Calculated properties

Au transport along the coincidence interface of Ir(111) with SiO₂(0001) (α-quartz, O-terminated), 13:4 supercell match, relative rotation 13.9°, with the strain (-0.4% and -0.4%) applied to SiO₂; RPBE (remark: the same calculation in r2SCAN missed its lab check; an idealized interface; may depend on the cell's width); migration barrier of the Au interstitial or interstitialcy (along [-101]): 1.26 eV; migration barrier of the Au interstitial or interstitialcy (along [1-21]): 1.26 eV